Formula, Space group, Case, Method, Remark, Result
W₂TiMoS₈, Pmm2, "neutral hydrogen interstitial (Hᵢ), 24-atom cell", r²SCAN-L, -, mean density of states in a window of roughly ±0.4 eV centred on EF 0.198 states/eV per atom
WReSe₃S, -, freestanding sheet, optB88-vdW, -, mean density of states in a window of roughly ±0.4 eV centred on EF 0.406 states/eV per atom
Ga₂S₂Te, -, "substitutional iodine impurity at the tellurium site (I_Te) in a sheet, 1 in 12", hybrid DFT (HSE06), -, mean density of states in a window of roughly ±0.4 eV centred on EF 0.196 states/eV per atom
Ca₂Zn₃InGa₄, P4̄m2, "neutral calcium vacancy defect (Vac_Ca), 30-atom cell", DFT (LDA), -, mean density of states in a window of roughly ±0.4 eV centred on EF 0.340 states/eV per atom
Ti2Pt2Se5Te3, P3m1, "neutral Te interstitial, 36-atom cell", rVV10, -, mean density of states in a window of roughly ±0.4 eV centred on EF 0.484 states/eV per atom; spin polarization P close to the Fermi level 7.79 %; total magnetic moment per cell 0.712 μ_B; largest on-site spin moment 0.351 μ_B
MnFeCo₂, I4̄m2, "neutral manganese vacancy defect (Vac_Mn), 32-atom cell", DFT-PBEsol, "doubtful: the cells may be in different spin or electronic states, so their differences needn't come from the stated change", mean density of states in a window of roughly ±0.4 eV centred on EF 1.465 states/eV per atom; spin polarization P close to the Fermi level -1.25 %; total magnetic moment per cell 25.75 μ_B
Hf₃Co₂Au₃, P6̄2m, -, DFT-PBEsol, -, mean density of states in a window of roughly ±0.4 eV centred on EF 0.647 states/eV per atom
Ta4Mo5, Fmmm, -, SCAN+rVV10, -, mean density of states in a window of roughly ±0.4 eV centred on EF 0.589 states/eV per atom
Ti₄CuBi₂, I4/mcm, -, DFT-PBEsol, -, mean density of states in a window of roughly ±0.4 eV centred on EF 1.235 states/eV per atom; Voigt–Reuss–Hill shear modulus 40.71 GPa; modulus of elasticity (Hill average) 106.5 GPa; C11 150.8 GPa; C12 40.61 GPa; C13 73.40 GPa
VMn₂As, Fm3̄m, -, DFT (LDA), -, mean density of states in a window of roughly ±0.4 eV centred on EF 0.589 states/eV per atom
CrGeO₄, I4₁md, -, DFT-PBEsol, -, mean density of states in a window of roughly ±0.4 eV centred on EF 0.212 states/eV per atom; spin polarization P close to the Fermi level 99.66 %; Voigt–Reuss–Hill shear modulus 129.4 GPa; modulus of elasticity (Hill average) 330.6 GPa; C11 500.5 GPa; C12 33.19 GPa
TaW₄Ir₅, P4/mmm, -, r²SCAN+SOC, -, mean density of states in a window of roughly ±0.4 eV centred on EF 0.504 states/eV per atom
Sr₅Au₂Ag, Fmmm, -, HSE12s, -, mean density of states in a window of roughly ±0.4 eV centred on EF 0.579 states/eV per atom
YAuIn, P31m, "neutral antisite yttrium on the indium sublattice (Y_In), 27-atom cell", TASK, -, mean density of states in a window of roughly ±0.4 eV centred on EF 0.364 states/eV per atom
AuCu₆Sn₅, P6̄m2, "neutral antisite gold on the tin sublattice (Au_Sn) (site 3 of 3), 36-atom cell", optB88-vdW, -, mean density of states in a window of roughly ±0.4 eV centred on EF 0.364 states/eV per atom
MgY3Zn4, R-3m, "neutral Y-on-Zn antisite (14-fold site), 32-atom cell", DFT-PBEsol, -, mean density of states in a window of roughly ±0.4 eV centred on EF 0.708 states/eV per atom
MoCu₅, P4/mmm, -, hybrid DFT (HSE06), doubtful, mean density of states in a window of roughly ±0.4 eV centred on EF 0.378 states/eV per atom
Ti₃TaGe₂Si₆, C222, "neutral antisite silicon on the germanium sublattice (Si_Ge), 24-atom cell", DFT-PBEsol, -, mean density of states in a window of roughly ±0.4 eV centred on EF 0.284 states/eV per atom
diplatinum silicide (Pt₂Si), P31m, -, DFT-PBEsol, -, mean density of states in a window of roughly ±0.4 eV centred on EF 0.218 states/eV per atom
CrMn2Ni, P4/mmm, "W substituting for Cr, 1 in 8", optB88-vdW, doubtful, mean density of states in a window of roughly ±0.4 eV centred on EF 0.997 states/eV per atom; total magnetic moment per cell 33.54 μ_B; largest on-site spin moment 2.548 μ_B
ordered Mo₀.₅W₀.₅Ni₂Si₃, Pm, -, HSE12s, -, mean density of states in a window of roughly ±0.4 eV centred on EF 0.169 states/eV per atom
tantalum digermanide (TaGe₂), P3₂12, "substitutional antimony impurity at the germanium site (Sb_Ge), 1 in 18", OFR2, -, mean density of states in a window of roughly ±0.4 eV centred on EF 0.318 states/eV per atom
NbRuCu₄, F4̄3m, "substitutional palladium impurity at the ruthenium site (Pd_Ru), 25% Pd", MVS, -, mean density of states in a window of roughly ±0.4 eV centred on EF 0.489 states/eV per atom
W₂Mo₄C₅Si, P3m1, "substitutional antimony impurity at the silicon site (Sb_Si), 1 in 4", hybrid DFT (HSE06), -, mean density of states in a window of roughly ±0.4 eV centred on EF 0.263 states/eV per atom